First-principles data

Compound & System & Functional & Remark & Adsorption energy before reaction (negative if bound) [eV] & Reaction energy (from the separated reactants to the product) [eV] \\
\hline
F-terminated Si(110) (one F per surface Si atom) & etch step F2(g) → F (on a further Si) + F (on the site's neighbour Si), with the surface's Si-Si parted (the first reaction of F2 near the Si-Si chain bond of (*Si)(*SiF)2SiF), simulation box with 1.25 nm² in-plane area & r2SCAN+rVV10 & not checked against measurements & -0.16 & -7.06 \\